Simulation summary

A neutral Ni interstitial in MnNi5P (P4/mmm) (28-atom cell, from the pure elements) was studied in DFT (PBEsol), where its formation energy equals 0.87 eV.
Within MN12-SX, RbK2H2F (I4/mmm) is found to have a calculated widest gap near the Fermi level of 4.155 eV and a calculated gap between filled and empty levels of 4.155 eV.